Within MS2, Cs2SnBrI5 (No. 107) (remark: doubtful: it includes the strain energy of another functional's geometry) is found to have a ΔE_f of -1.16 eV/atom.
W2MoReS8 (No. 187) was studied in PBE+D3(BJ), where its ΔE_f equals -0.83 eV/atom.